DFT results

Formula  Symmetry  Case  Functional  Remark  Result
CoMnNi2Pt2  P2/m  -  PBEsol+DMFT  -  largest paramagnetic-state d-shell local moment at long times 3.597 Bohr magnetons; largest instantaneous d-shell magnetic moment 3.750 Bohr magnetons
NdNi4Si  Cmmm  -  PBEsol+DMFT  -  largest paramagnetic-state d-shell local moment at long times 0.066 Bohr magnetons; largest instantaneous d-shell magnetic moment 1.007 Bohr magnetons; quasiparticle mass enhancement 1.286
Co3Mn  P6_3/mmc  -  PBEsol+DMFT  -  largest paramagnetic-state d-shell local moment at long times 2.714 Bohr magnetons; largest instantaneous d-shell magnetic moment 3.173 Bohr magnetons
Ru2Co5Ni3  P3m1  -  PBEsol+DMFT  -  largest paramagnetic-state d-shell local moment at long times 1.088 Bohr magnetons; largest instantaneous d-shell magnetic moment 1.717 Bohr magnetons; quasiparticle mass enhancement 2.186
NbC  P63/mmc  -  PBEsol+DMFT  -  largest paramagnetic-state d-shell local moment at long times 0.072 Bohr magnetons; largest instantaneous d-shell magnetic moment 1.661 Bohr magnetons; quasiparticle mass enhancement 1.054
2H-CrCuO2  -  -0.75% biaxial strain in the (0001) plane  PBEsol+DMFT  -  largest paramagnetic-state d-shell local moment at long times 2.904 Bohr magnetons; largest instantaneous d-shell magnetic moment 3.050 Bohr magnetons
MgMnO6Te  P312  at 6 GPa  PBEsol+DMFT  not the ground state  largest paramagnetic-state d-shell local moment at long times 2.930 Bohr magnetons; largest instantaneous d-shell magnetic moment 3.133 Bohr magnetons
Al4CoCuRu2  Amm2  -  PBEsol+DMFT  -  largest paramagnetic-state d-shell local moment at long times 0.213 Bohr magnetons; largest instantaneous d-shell magnetic moment 1.352 Bohr magnetons; quasiparticle mass enhancement 1.292
Ba2Ni3O2Sb2  I4/mmm  -  PBEsol+DMFT  -  largest paramagnetic-state d-shell local moment at long times 0.759 Bohr magnetons; largest instantaneous d-shell magnetic moment 1.154 Bohr magnetons; quasiparticle mass enhancement 2.630
AsC2V4Zn  P-6m2  -  PBEsol+DMFT  -  largest paramagnetic-state d-shell local moment at long times 0.145 Bohr magnetons; largest instantaneous d-shell magnetic moment 1.814 Bohr magnetons; quasiparticle mass enhancement 1.217
LiVPtHg  F-43m  -  PBEsol+DMFT  -  largest paramagnetic-state d-shell local moment at long times 0.836 Bohr magnetons; largest instantaneous d-shell magnetic moment 2.380 Bohr magnetons
CoGe2  P42/mnm  -  PBEsol+DMFT  -  largest paramagnetic-state d-shell local moment at long times 0.162 Bohr magnetons; largest instantaneous d-shell magnetic moment 1.345 Bohr magnetons; quasiparticle mass enhancement 1.256
MgFePd6  P4/mmm  -  PBEsol+DMFT  -  largest paramagnetic-state d-shell local moment at long times 2.934 Bohr magnetons; largest instantaneous d-shell magnetic moment 3.053 Bohr magnetons
Pb2Cr3As2O2  I-4m2  -  PBEsol+DMFT  -  largest paramagnetic-state d-shell local moment at long times 3.681 Bohr magnetons; largest instantaneous d-shell magnetic moment 3.783 Bohr magnetons
LaCuO3  R-3c  -1% uniaxial strain along [11-20]  PBEsol+DMFT  -  largest paramagnetic-state d-shell local moment at long times 0.111 Bohr magnetons; largest instantaneous d-shell magnetic moment 0.942 Bohr magnetons; quasiparticle mass enhancement 1.325
Nd2Co2Al  Immm  at 5 GPa  PBEsol+DMFT  -  largest paramagnetic-state d-shell local moment at long times 0.148 Bohr magnetons; largest instantaneous d-shell magnetic moment 1.413 Bohr magnetons; quasiparticle mass enhancement 1.246
FeRh2S4  P-1  -  PBEsol+DMFT  -  largest paramagnetic-state d-shell local moment at long times 0.828 Bohr magnetons; largest instantaneous d-shell magnetic moment 1.758 Bohr magnetons; quasiparticle mass enhancement 1.929
BaRuGa6  P4/mmm  -  PBEsol+DMFT  -  largest paramagnetic-state d-shell local moment at long times 0.162 Bohr magnetons; largest instantaneous d-shell magnetic moment 1.446 Bohr magnetons; quasiparticle mass enhancement 1.084
CrFe5Zn2  I4/mmm  -  PBEsol+DMFT  -  largest paramagnetic-state d-shell local moment at long times 1.028 Bohr magnetons; largest instantaneous d-shell magnetic moment 2.024 Bohr magnetons; quasiparticle mass enhancement 2.386
HfV2N3  P21/m  on the lattice of HfTi2N3  PBEsol+DMFT  -  largest paramagnetic-state d-shell local moment at long times 0.877 Bohr magnetons; largest instantaneous d-shell magnetic moment 1.937 Bohr magnetons; quasiparticle mass enhancement 1.958
RhSn2  Cmce  -1% uniaxial strain along [100]  PBEsol+DMFT  -  largest paramagnetic-state d-shell local moment at long times 0.020 Bohr magnetons; largest instantaneous d-shell magnetic moment 1.130 Bohr magnetons; quasiparticle mass enhancement 1.048
La2Ni3MnSi4  P-4m2  on the lattice of La2Ni3MnGe4  PBEsol+DMFT  -  largest paramagnetic-state d-shell local moment at long times 3.072 Bohr magnetons; largest instantaneous d-shell magnetic moment 3.346 Bohr magnetons
C8Si5V3  P3m1  -  PBEsol+DMFT  -  largest paramagnetic-state d-shell local moment at long times 0.310 Bohr magnetons; largest instantaneous d-shell magnetic moment 1.717 Bohr magnetons; quasiparticle mass enhancement 1.244
Ag2MgSe4Ti  I-4  -  PBEsol+DMFT  -  largest paramagnetic-state d-shell local moment at long times 0.038 Bohr magnetons; largest instantaneous d-shell magnetic moment 1.451 Bohr magnetons